DFT results

| Compound | Symmetry | Method | Remark | Energy of mixing from Nb2Co3Al and Nb2Ni3Al in the P63/mmc structure [meV/atom] |
|---|---|---|---|---|
| Nb4Co5NiAl2 | Amm2 | r2SCAN+rVV10 | doubtful: the cell and its end members may not have kept one structure | -3.791 |